First-principles data

Crystal & Case & Method & Lowest optical phonon at the zone centre (negative if imaginary) [cm⁻¹] & Electron-phonon coupling constant λ & Electrons' mean free path at 300 K [nm] \\
\hline
hexagonal WC & +1.5% isotropic strain within the (10-10) plane & PBEsol & 550.1 & 0.162 & 25.82 \\